formula; system; theory; remark; reaction energy without zero-point or thermal corrections [eV]; ΔG_rxn (200 °C, each gas at 1 bar) [eV]; ΔG_rxn (300 °C, each gas at 1 bar) [eV]; ΔG_rxn (400 °C, each gas at 1 bar) [eV]
the reaction Ru(dmbd)(CO)3(g) + 6 (CH3)2NNH2(g) → Ru(s) + 6 CH3NCH2(g) + 6 HCN(g) + 3 CO(g) + 11 H2(g); dmbd: 2,3-dimethylbutadiene; rev-vdW-DF2; this method missed its lab check, putting depositions too far uphill; 14.61; -1.71; -4.42; -7.16
the reaction MoO2Br2(g) + 5 SiH3CH3(g) → MoSi2(s) + SiBr2(g) + 2 SiO(g) + 15/2 H2(g) + 5 CH3(g); -; RPBE//rev-vdW-DF2; this method missed its lab check, putting depositions too far uphill; 12.30; 5.62; 4.42; 3.21
the reaction TiBr4(g) + 6 SiH4(g) → TiSi2(s) + 4 SiH3Br(g) + 6 H2(g); -; RPBE//rev-vdW-DF2; this method missed its lab check, putting depositions too far uphill; 0.48; -1.22; -1.54; -1.88
reaction Ti(N(CH3)2)3Cp(g) + 2 Al(CH3)2Cl(g) + 15/2 H2(g) → TiAl(s) + Al(CH3)Cl2(g) + 3 HCN(g) + 11 CH4(g); -; RPBE//rev-vdW-DF2; this method missed its lab check, putting depositions too far uphill; -4.95; -7.64; -8.32; -8.97
reaction 6 AlH3(N(CH3)3)(g) + 4 Ti(CH3)Cl3(g) → TiAl2(s) + 3 TiCl4(g) + 4 AlH2(CH3)(g) + 6 N(CH3)3(g) + 5 H2(g); -; rev-vdW-DF2; this method missed its lab check, putting depositions too far uphill; 2.46; -3.01; -4.05; -5.08
reaction Ni(PF3)4(g) + 1/2 [AlI3]2(g) + 3/2 H2(g) → NiAl(s) + 4 PF3(g) + 3 HI(g); -; rev-vdW-DF2; this method missed its lab check, putting depositions too far uphill; 3.81; 0.48; -0.13; -0.74
reaction Ti(N(CH3)2)2Cl2(g) + 11/3 Al(CH3)3(g) + 9/2 H2(g) → Al3Ti(s) + 2/3 AlCl3(g) + 2 CH3NCH2(g) + 11 CH4(g); -; rev-vdW-DF2; this method missed its lab check, putting depositions too far uphill; -4.81; -5.94; -6.29; -6.61
the reaction Mo(s) + MoOCl3(g) → 3/2 MoCl2(s) + 1/2 MoO2(s); -; RPBE//rev-vdW-DF2; this method missed its lab check, putting depositions too far uphill; -0.93; 0.38; 0.64; 0.90
reaction Rh(C2H4)2(acac)(g) + 23/2 O3(g) → Rh(s) + 2 C2H4(g) + 5 CO2(g) + 23/2 O2(g) + 7/2 H2O(g); acac: acetylacetonate; rev-vdW-DF2; this method missed its lab check, putting depositions too far uphill; -38.45; -45.01; -46.39; -47.73
the reaction RuCp2(g) + 1/2 [Al(N(CH3)2)3]2(g) → RuAl(s) + 2 CpH(g) + 3 CH3NCH2(g) + 1/2 H2(g); -; rev-vdW-DF2; this method missed its lab check, putting depositions too far uphill; 4.07; 0.34; -0.34; -1.02
the reaction Ta((CH3)3CN)(N(CH3)2)3(g) + 9/2 [AlH(CH3)2]2(g) → Al3Ta(s) + 6 Al(CH3)3(g) + (CH3)3CNH2(g) + 3 CH3NCH2(g) + 5 H2(g); -; RPBE//rev-vdW-DF2; this method missed its lab check, putting depositions too far uphill; 4.53; -2.63; -3.97; -5.32
the reaction MoOF4(g) + 3 HCOOH(g) → Mo(s) + 3 CO2(g) + H2O(g) + 4 HF(g); -; r2SCAN+rVV10//rev-vdW-DF2; this method missed its lab check, putting depositions too far uphill; 1.46; -1.10; -1.60; -2.10
reaction ScCp2Cl(g) + 4 AlH3(N(CH3)3)(g) → Al3Sc(s) + AlCl(g) + 2 CpH(g) + 4 N(CH3)3(g) + 5 H2(g); -; r2SCAN+rVV10//rev-vdW-DF2; this method missed its lab check, putting depositions too far uphill; 3.61; -0.80; -1.67; -2.55
reaction 1/3 Ru(s) + RuH2(PF3)4(g) → 2/3 Ru2P(s) + 10/3 PF3(g) + 2 HF(g); -; RPBE//rev-vdW-DF2; this method missed its lab check, putting depositions too far uphill; 1.67; -1.62; -2.27; -2.91
reaction Ru(acac)3(g) + 6 Al(CH3CH(CH2)CH3)3(g) → RuAl6(s) + Hacac(g) + 2 CH3CHCHC(CH3)O(g) + 18 CH3C(CH2)CH3(g) + 11/2 H2(g) + 2 H2O(g); Hacac: acetylacetone (enol), acac: acetylacetonate; r2SCAN+rVV10//rev-vdW-DF2; this method missed its lab check, putting depositions too far uphill; 10.91; -7.04; -10.33; -13.62
reaction 2 NiCp2(g) + Si3H8(g) → Ni2Si(s) + 2 cyclo[CH(SiH3)CHCHCHCH](g) + 2 CpH(g); -; rev-vdW-DF2; this method missed its lab check, putting depositions too far uphill; -3.82; -4.26; -4.38; -4.48
the reaction Ru(EtCp)2(g) + SiH4(g) → RuSi(s) + 2 cyclo[C(CHCH3)CHCHCHCH](g) + 3 H2(g); -; rev-vdW-DF2; this method missed its lab check, putting depositions too far uphill; 1.04; -1.41; -1.85; -2.29
the reaction W((CH3)3CN)2(N(CH3)2)2(g) + 4 SiH3Cl(g) → WSi2(s) + 2 CH3C(CH2)CH3(g) + 2 CH3NCH2(g) + 2 SiCl2(g) + 5 H2(g) + 2 NH3(g); -; rev-vdW-DF2; this method missed its lab check, putting depositions too far uphill; 3.97; -1.77; -2.87; -3.97
reaction 2 Co(CO)4(g) + 1/2 Si2Cl6(g) + 3/2 H2(g) → Co2Si(s) + 8 CO(g) + 3 HCl(g); -; optB88-vdW//rev-vdW-DF2; this method missed its lab check, putting depositions too far uphill; 5.77; 0.90; -0.03; -0.95
the reaction Co(CO)3(NO)(g) + 3 SiH3Cl(g) → CoSi2(s) + SiHCl3(g) + 3 CO(g) + 4 H2(g) + NO(g); -; RPBE//rev-vdW-DF2; this method missed its lab check, putting depositions too far uphill; 2.18; -0.93; -1.50; -2.08
reaction 1/2 [IrCl3]2(g) → Ir(s) + 3/2 Cl2(g); -; r2SCAN+rVV10//rev-vdW-DF2; this method missed its lab check, putting depositions too far uphill; 0.87; 0.25; 0.13; 0.01
reaction 5/9 Al3Sc(s) + AlH(CH3)2(g) → 2/3 Al4C3(s) + 5/9 ScH2(s) + 53/18 H2(g); -; optB88-vdW//rev-vdW-DF2; this method missed its lab check, putting depositions too far uphill; -1.01; -2.03; -2.14; -2.25
reaction CoCp(CO)2(g) + 2 AlH(CH3)2(g) → CoAl(s) + AlCp(g) + 1/2 C2H4(g) + 2 CO(g) + 3 CH4(g); -; rev-vdW-DF2; this method missed its lab check, putting depositions too far uphill; -1.14; -2.71; -3.06; -3.38
reaction Cu(hfac)(vtms)(g) + 3/2 [Al(N(CH3)2)3]2(g) + 7/2 H2(g) → CuAl2(s) + Al(N(CH3)2)2(hfac)(g) + vtms(g) + 7 HN(CH3)2(g); hfac: hexafluoroacetylacetonate, vtms: vinyltrimethylsilane, SiC5H12; RPBE//rev-vdW-DF2; this method missed its lab check, putting depositions too far uphill; -0.59; -3.35; -4.01; -4.66